Compound & Symmetry & Theory & Result \\
\hline
ScAu3 & I4/mmm & r2SCAN & states at Fermi level with spin-orbit coupling 0.39 per eV per atom \\
Fr2NaCmBr6 & Fm-3m & r²SCAN+rVV10 & volume 36.7 Å³/atom \\